Crystal  Case  Functional  Remark  Result
hydroxylated α-Al2O3(0001), with 15.3 bridging OH per nm²  band of the rock of CH3 bonded to Si (the highest in wavenumber of 3 such; one mode per cell) at the reacting site after the step O-H* + O-SiMe2(NMe2)* → (O)2SiMe2* + HNMe2 (earlier: SiMe2(NMe2)2 binds at O-H and loses NMe2 as HNMe2), 1.4 nm² cell  DFT-PBEsol  not checked against measurements; the product may have lower forms  infrared intensity (per cell, field normal to the surface) 0.6 km/mol
Cl–Si(111) (one Si–Cl bond per surface Si)  band of the Si-Cl stretch of Cl bonded to Si (one mode per cell), A_cell = 1.2 nm²  DFT-PBEsol  not checked against measurements; rough, from few k-points  infrared intensity (per cell, summed over both in-plane directions) 0.0 km/mol